Simulation summary

When Mn4NiRhGaSi in Pmm2, no. 25 is calculated with r²SCAN, the maximum atomic magnetic moment μ_max is 3.64 μB, the saturation magnetic polarisation J_s is 0.17 T, the unsigned degree of spin polarisation at E_F is 11 % and the lowest energy among non-FM spin configurations, referenced to FM is -199 meV per magnetic atom.